alpha-molybdenum(VI) oxide in Pnma, Cu(i); HSE06 (remark: a lower state may be missing; a further charge may be stable; this method missed its lab check); lowest stable charge state: 0.00 e
ZrSiO4 in I41/amd, vanadium (V, which isn't a vacancy) on Si's site; HSE06 (remark: a charge may not be stable; the carriers may be the host's own; this method missed its lab check); lowest stable charge state: -2 e
beta-silicon nitride, Nb(Si); r2SCAN with HSE06 band edges (remark: a charge may not be stable; the carriers may be the host's own; a further charge may be stable; this method missed its lab check); lowest stable charge state: -4 e
1T-HfS2 in P-3m1, Bi on S's site; HSE06 (remark: a further charge may be stable; not checked against measurements); lowest stable charge state: -1 e
ordered ZnSe0.25S0.75 in P-43m, La(Zn), an ordered alloy; DD-RSH-CAM (remark: a charge may not be stable; a further charge may be stable; this method missed its lab check); lowest stable charge state: -1 e
rhombohedral yttrium oxyfluoride in R-3m, Co(Y); HSE06 (remark: a charge may not be stable; the carriers may be the host's own; a further charge may be stable; this method missed its lab check); lowest stable charge state: -3 e
tetragonal tin monoxide, Mn(i); HSE06 (remark: a lower state may be missing; this method missed its lab check); lowest stable charge state: 0.00 e
ZnTe (zinc telluride) in F-43m, As(i); DD-RSH-CAM (remark: a lower state may be missing; a further charge may be stable; this method missed its lab check); lowest stable charge state: -1 e
PbZrO3 (PZO) in Pbam, Fe(Zr); HSE06 (remark: a charge may not be stable; a further charge may be stable; this method missed its lab check); lowest stable charge state: -4 e
3R-molybdenum disulphide, Ag(Mo); HSE06 (remark: a charge may not be stable; a lower state may be missing); lowest stable charge state: -2 e
Ta3N5 in Cmcm, Pd on Ta's site, on the 4c site with 6 N neighbours at a mean 2.08 Å; r2SCAN with HSE06 band edges (remark: a lower state may be missing; a further charge may be stable; a charge may not be stable); lowest stable charge state: -5 e
Si2CN4 (silicon carbodiimide nitride) in Aea2, Ru(Si); r2SCAN with HSE06 band edges (remark: the carriers may be the host's own; a charge may not be stable; a further charge may be stable); lowest stable charge state: -3 e
trigonal tellurium in P3_121, Br(Te); HSE06 (remark: a charge may not be stable; this method missed its lab check); lowest stable charge state: -1 e